one N atom replacing one O atom in amorphous In-Ga-Zn oxide (In:Ga:Zn atomic ratio 3:1:2) (at an O site originally bonded to Zn at 1.94 Å, Ga at 1.95 Å, Zn at 2.06 Å, In at 2.24 Å) was studied in HISS (remark: a learned potential made the glass; not checked against measurements, and a related check on crystals missed; a single hole may be bound too weakly; one site in one model; may include the glass's own relaxation), where its effective Hubbard correlation energy U of the defect equals -1.10 eV.

Within DD-PBE0, N on O's site in amorphous In-Ga oxide (In:Ga = 3:1) (at an O site originally bonded to Ga at 1.84 Å, Ga at 1.88 Å, In at 2.18 Å) (remark: a learned potential made the glass; not checked against measurements, and a related check on crystals missed; a single hole may be bound too weakly; one site in one model) is found to have an effective Hubbard correlation energy U of the defect of -0.26 eV.

an O vacancy near the interface of SiO2 on the polar faces of GaN (4.8 Å into the amorphous SiO2 from interface 2, the N face, (000-1), of GaN against SiO2, at a site bonded to 2 Si) was studied in DFT-HSE06 (remark: one site in one model; a nearby site is lower; a lower state of another sort isn't counted; this method missed its lab check), where its effective electron correlation energy, U_eff, of the defect in charge state +1 equals -0.51 eV.

(O₂)_i in a-InGaO (In:Ga = 1:1) (site next to a void, relaxing at q = 0 to triplet O₂ with no O–metal bonds) was studied in DFT-HSE06 (remark: a learned potential made the glass; not checked against measurements, and a related check on crystals missed; one site in one model), where its effective Hubbard correlation energy U of the defect equals 0.25 eV.

O interstitial in amorphous InGaZnO₄ (at a site where it rests at charge 0 as a peroxide ion, with O bonded to Ga at 1.98 Å, Zn at 2.23 Å, In at 2.25 Å, and O bonded to Ga at 1.97 Å, Zn at 2.43 Å) was studied in HSE06 (relaxed in HSE06) (remark: a learned potential made the glass; not checked against measurements, and a related check on crystals missed; one site in one model), where its effective Hubbard correlation energy U of the defect equals -0.13 eV.

one N atom replacing one O atom in amorphous In-Ga-Zn oxide (In:Ga:Zn atomic ratio 2:3:1) (O site, original bond lengths 1.83 Å (Ga), 2.01 Å (In), 2.33 Å (In)) was studied in DD-PBE0 (remark: a learned potential made the glass; not checked against measurements, and a related check on crystals missed; a single hole may be bound too weakly; one site in one model), where its effective Hubbard correlation energy U of the defect equals 0.37 eV.

Within HISS, N_O in amorphous Ga-Zn oxide (Ga:Zn = 1:5) (O site originally coordinated by four Zn atoms at 1.82, 2.05, 2.12 and 2.18 Å) (remark: a learned potential made the glass; not checked against measurements, and a related check on crystals missed; a single hole may be bound too weakly; one site in one model) is found to have an effective Hubbard correlation energy U of the defect of 0.97 eV.

interstitial hydrogen close to the interface of nitridated SiO₂ on the polar faces of 4H-SiC (1.1 Å into the a-SiO₂ film from interface 1 (Si-polar 4H-SiC(0001) in contact with nitrided SiO₂), 1-fold C-coordinated at charge +2, 1-fold Si-coordinated at charge -1) was studied in TASK (remark: one site in one model; the same calculation in HSE06 missed its lab check), where its effective electron correlation energy, U_eff, of the defect in charge state 0 equals -0.03 eV.